Simulation summary

* Zn5STe4 in I4/mmm: DFT-PBE mean distance to the closest neighbouring atom 2.660 Å, a 3.910 Å, mean bond length between the Zn site and its 6 nearest neighbours 2.882 Å
* ordered PbSe<sub>0.75</sub>Te<sub>0.25</sub> in C2/m, +1.5% biaxial strain in the (100) plane, other dimensions held: DFT-PBEsol mean distance to the closest neighbouring atom 3.103 Å, smallest first-neighbour distance of selenium 3.084 Å, maximum first-shell Se–neighbour separation r<sub>max</sub> 3.118 Å
* InTe in R3m, on the lattice of InSe: PBE+D3(BJ) mean distance to the closest neighbouring atom 2.715 Å, mean bond length between the Te site and its 3 nearest neighbours 2.761 Å
* Mo<sub>2</sub>NbW in P2/m, +2% biaxial strain in the (001) plane, other dimensions held: DFT-PBE mean distance to the closest neighbouring atom 2.780 Å, smallest first-neighbour distance of niobium 2.790 Å, maximum first-shell Nb–neighbour separation r<sub>max</sub> 2.827 Å
* delta-AuSn in P6<sub>3</sub>/mmc, +4.5% shear strain between [0001] and [11-20]: DFT-PBEsol mean distance to the closest neighbouring atom 2.793 Å, smallest first-neighbour distance of gold 2.771 Å, maximum first-shell Au–neighbour separation r<sub>max</sub> 2.910 Å
* CoNiSi2 in Pmm2, +3% shear strain between [001] and [010]: DFT-PBE mean distance to the closest neighbouring atom 2.349 Å, smallest first-neighbour distance of nickel 2.352 Å, maximum first-shell Ni–neighbour separation r<sub>max</sub> 2.382 Å
* GeSSe in Cc, -3% uniaxial strain along [001], other dimensions held: DFT-PBE mean distance to the closest neighbouring atom 2.297 Å, smallest first-neighbour distance of selenium 2.389 Å, maximum first-shell Se–neighbour separation r<sub>max</sub> 2.396 Å
* Nd2BiO2 in I4/mmm, +2% biaxial strain in the (001) plane, other dimensions held: DFT-PBEsol mean distance to the closest neighbouring atom 2.566 Å, smallest first-neighbour distance of neodymium 2.297 Å, maximum first-shell Nd–neighbour separation r<sub>max</sub> 2.297 Å